Computed values

When K2NiF4-type Ba2ZrS4 (+0.5% biaxial strain in the (001) plane) is calculated with DFT-PBEsol, the calculated energy gap is 0.48 eV.

When CuAlTi2O6 [R3] is calculated with MACE-MPA-0+D3(BJ) (machine-learned potential), the bulk modulus B_0 is 201 GPa.

When Mn2YNbO6 [Cc] is calculated with DFT (r2SCAN), the total magnetic moment per atom is 1.00 Bohr magnetons per atom.

When In7AlP7As [Pm] (+0.5% biaxial strain in the (001) plane) is calculated with DFT (r2SCAN), the harmonic mean of the directional hole effective masses is 0.195 m0, the elastic strain energy is 0.561 meV per atom and the average of the two in-plane principal stresses (tension taken as positive) is 0.732 GPa.

In the lab, Cu2S (P21/c) shows a formation enthalpy of -19 kcal/mol (crystalline, from alpha sulfur). When copper(I) sulfide (Cu2S) [Pn-3m] is calculated with PET-OMAD-S (machine-learned potential), the formation energy per atom is -0.02 eV/atom.

We ran MEAM (force field) on Fe2CoNi [P4/mmm] (at 7.5 GPa) (remark: doubtful: it relaxed to a cell whose proportions differ from the given one's by over 8%) and found that its volume per atom is 11.2 Å^3/atom.

We ran HSE06@PBE on ordered ZnSn0.5Ge0.5O3 [R3] and found that its calculated energy gap is 3.87 eV.

We ran DFT-PBEsol on Ir5CoAl6 [Cmmm] (remark: doubtful: it includes the strain energy of another functional's geometry) and found that its formation energy per atom is -0.89 eV/atom.

We ran DFT-PBEsol on ordered Hf0.75Zr0.25O2 [P-4m2] and found that its calculated energy gap is 4.24 eV.

When Si3C [R3m] is calculated with MACE-MPA-0 (machine-learned potential), the volume per atom is 14.7 Å^3/atom.

When Mn2PtZn [P4/mmm] is calculated with SevenNet-l3i5 (machine-learned potential), the bulk modulus B_0 is 108 GPa.

We ran DFT (r2SCAN) on Sn3PbGe4Si4 [Cm] and found that its minimum first-shell distance around Ge is 2.385 Å and its largest Ge–ligand distance in the first coordination shell is 2.662 Å.